Computed values

- pyridine adsorbed on Si(100)-(2×1), with one NH2 and one H on each dimer, and every NH2 on the same side of the row, coverage 0.85 per nm², intact: ωB97M-V//r2SCAN+rVV10 (remark: not checked against measurements) E$_{slab}$+ads − E$_{slab}$ − E$_{ads}$,free -0.55 eV
- Ru(PhEt)(chd) adsorbed on Ru(0001) precovered with 7.5 NH per nm², 1.59 nm² cell, PhEt: ethylbenzene, chd: 1,3-cyclohexadiene: RPBE//rev-vdW-DF2 (remark: the same calculation in rev-vdW-DF2 missed its lab check on clean surfaces) chemisorption or physisorption energy (negative if bound) 0.35 eV
- Si5H12 adsorbed on hydroxylated α-Al2O3(0001), with 15.3 bridging OH per nm², coverage 0.73 per nm², intact: RPBE-D3//r2SCAN+rVV10 (remark: not checked against measurements) E$_{slab}$+ads − E$_{slab}$ − E$_{ads}$,free -0.56 eV
- HCl adsorbed on the clean GaAs(110) surface, coverage 0.74 per nm², intact: rev-vdW-DF2//r2SCAN+rVV10 (remark: the same calculation in r2SCAN+rVV10 missed its lab check; at best metastable, as a reacted form is lower in r2SCAN+rVV10) E$_{slab}$+ads − E$_{slab}$ − E$_{ads}$,free -0.25 eV